Calculated properties

We ran HSE06 on r2SCAN geometries on an O atom (bonded to 1 Ga and 2 Zn; 3.86 Å from the defect) at an O vacancy holding two H (charge +2; as one H on metal and a hydroxyl; the missing O was bonded to 2 Ga and 1 Zn; nearest metals Ga at 1.8 Å, Ga at 1.9 Å, Zn at 3.2 Å, Ga at 3.4 Å and Ga at 3.5 Å) in amorphous Ga-Zn mixed oxide with a molar Ga-to-Zn ratio of 2:1 (remark: such values missed their lab check; a learned potential made the glass) and found that its ¹⁷O quadrupole coupling C_Q (eQV_zz/h) is -4.40 MHz. We ran r2SCAN with semicore states on an O atom (bonded to 3 In at 2.07 Å) in amorphous In-Zn oxide (In:Zn = 5:1) (defect-free, quenched sample 4) (remark: such values missed their lab check; a learned potential made the glass) and found that its ¹⁷O quadrupole coupling C_Q (eQV_zz/h) is 5.83 MHz. We ran r²SCAN on an O atom (bonded to 1 In and 2 Ga; 3.38 Å from the defect) at interstitial H (charge +1; as a hydroxyl; nearest metals Zn at 2.3 Å, Zn at 2.4 Å, Ga at 2.4 Å, Ga at 2.5 Å and In at 3.0 Å) in In-Ga-Zn oxide (amorphous, 2:3:1 metal atomic ratio) (remark: such values missed their lab check; a learned potential made the glass) and found that its ¹⁷O quadrupole coupling C_Q (eQV_zz/h) is 3.47 MHz and its EFG tensor asymmetry is 0.18. When an O atom (bonded to 3 Ga; 2.39 Å from the defect) at interstitial H (charge -1; as H on metal; nearest metals Ga at 1.6 Å, Ga at 1.9 Å, Ga at 2.6 Å, Ga at 2.9 Å and Ga at 3.0 Å) in amorphous In-Ga mixed oxide with a molar In-to-Ga ratio of 1:5 is calculated with r²SCAN (remark: such values missed their lab check; a learned potential made the glass; usually not the lowest form at this charge), the ¹⁷O quadrupole coupling C_Q (eQV_zz/h) is 4.81 MHz and the EFG tensor asymmetry is 0.70. When an O atom (bonded to 2 Ga and 1 Zn; to 3 Ga without the defect; 2.01 Å from the defect) at an O vacancy (charge +2; the missing O was bonded to 1 Ga and 3 Zn; nearest metals Ga at 2.1 Å, Zn at 2.7 Å, Zn at 2.8 Å, Zn at 2.9 Å and Ga at 3.2 Å) in amorphous Ga-Zn mixed oxide with a molar Ga-to-Zn ratio of 1:1 is calculated with LAK on r2SCAN geometries (remark: such values missed their lab check; a learned potential made the glass; includes a lasting rearrangement of the glass), the ¹⁷O quadrupole coupling C_Q (eQV_zz/h) is 5.34 MHz. When an O atom (bonded to 3 Ga; 2.50 Å from the defect) at an O vacancy with one H 2.0 Å away (charge -1; as H on metal; the missing O was bonded to 3 Ga; the metals nearest to the vacant site are Ga at 1.2 Å, Ga at 1.5 Å, Ga at 2.9 Å, Ga at 3.3 Å and Ga at 3.5 Å) in amorphous Ga-Zn oxide (Ga:Zn = 5:1) is calculated with LAK on r2SCAN geometries (remark: such values missed their lab check; a learned potential made the glass; metals trap two of the electrons; includes a lasting rearrangement of the glass; the sign means little, as η is near 1), the ¹⁷O quadrupole coupling C_Q (eQV_zz/h) is -4.83 MHz. We ran LAK on r2SCAN geometries on an O atom (bonded to 3 In and 1 Ga; 2.41 Å from the defect) at an O vacancy holding one H (charge +1; as H on metal; the missing O was bonded to 3 In and 1 Ga; nearest metals Ga at 1.9 Å, In at 2.1 Å, In at 2.3 Å, In at 2.7 Å and In at 3.6 Å) in amorphous In-Ga mixed oxide with a molar In-to-Ga ratio of 1:2 (remark: such values missed their lab check; a learned potential made the glass) and found that its ¹⁷O quadrupole coupling C_Q (eQV_zz/h) is -1.60 MHz. We ran LAK on r2SCAN geometries on an O atom (bonded to 2 In and 2 Zn; 2.88 Å from the defect) at an O vacancy (charge 0; the missing O was bonded to 3 In; nearest metals In at 1.9 Å, In at 2.0 Å, In at 2.5 Å, Zn at 3.0 Å and Zn at 3.1 Å) in amorphous In-Zn oxide (In:Zn = 2:1) (remark: such values missed their lab check; a learned potential made the glass) and found that its ¹⁷O quadrupole coupling C_Q (eQV_zz/h) is 2.78 MHz.